slab model of the monoclinic HfO2 (-111) surface (P21/c, free-standing, 6 cation layers), bare, doped with 2 Al for Hf and 1 O vacancy per 44 Å² cell, dopants in the middle layers
functional: r2SCAN+rVV10
remark: not checked against measurements
mean effective coordination number of Al: 4.7
mean bond length of Al: 1.863 Å
mean Bader charge of Al: 2.50 e
shortest distance from Al to Al: 3.29 Å
shortest distance from Al to O vacancy: 2.17 Å
mean change in the bond vectors far from the dopants: 0.07 Å

a free-standing (001) film of 6 cation layers cut from polar orthorhombic (Pca21) ZrO2, polar axis c, 1×2 cell, with 2 × (OH⁻ added on the positive face and H⁺ added on the negative face), doped with 2 Al for Zr and 1 O vacancy per 53 Å² cell, dopants in the outermost cation layer at the polarization's negative face
functional: r2SCAN+rVV10
remark: not checked against measurements; includes a lasting rearrangement of the host
mean effective coordination number of Al: 3.95
mean bond length of Al: 1.770 Å
mean Bader charge of Al: 2.48 e
shortest distance from Al to Al: 2.71 Å
shortest distance from Al to O vacancy: 3.26 Å
mean change in the bond vectors far from the dopants: 0.01 Å